First-principles data

formula  space group  case  measured  functional  remark  result
Mg2NiO3  P-3m1  -  -  SevenNet-l3i5 (machine-learned potential)  -  shear modulus (Hill average) 98.05 GPa; Young's modulus (Hill average) 244.9 GPa; elastic constant C11 299.8 GPa; elastic constant C12 101.2 GPa; elastic constant C13 90.73 GPa; elastic constant C33 297.8 GPa
ZnMoH6  R-3m  -  -  DFT-HSE06  -  calculated band gap 1.2 eV
Au3Ta  I4/mmm  -  -  PET-OMAD-S (machine-learned potential)  -  volume 17 Å³ per atom
VSi2C3  Cm  -  -  r²SCAN+rVV10  doubtful: it includes the strain energy of another functional's geometry  formation energy -0.1 eV per atom
monoclinic zinc tungsten oxide  -  +2% strain applied along the [001] axis  -  DFT-PBEsol  -  energy relative to the unstrained cell 2.588 meV/atom; uniaxial stress, positive in tension 3.981 GPa
Al2PtRu  P4/mmm  P4/mmm atomic arrangement with 67% mixed pairs  -  DFT-HSE06  -  calculated band gap 0.0 eV
L21 Zn2AgAu  -  -  a = 6.296 Å (L2_1 Cu2MnAl type, slow cooled to room temperature)  DFT-r2SCAN  -  density 11.64 g/cm³; mean distance to the nearest neighbour 2.722 Å; lattice constant a 6.287 Å; mean distance from the Au site to its 8 nearest neighbours 2.722 Å
V4BaO9  Pmmn  -  -  DFT-r2SCAN  -  formation energy -2.8 eV per atom